Q: What does r²SCAN + T-matrix and Boltzmann transport give for the point defect Pt_Si in 4H-carborundum (4H polytype, hexagonal (h) Si site, charge +2, no free-carrier scattering, 1e20 defects/cm³) (remark: this method missed its lab check on dopants that give free carriers; the defect's scattering is probably a little low)?
A: The κ_lat perpendicular to c at 300 K is 141 W m⁻¹ K⁻¹ and the lattice thermal conductivity along the c axis at 300 K is 124 W m⁻¹ K⁻¹.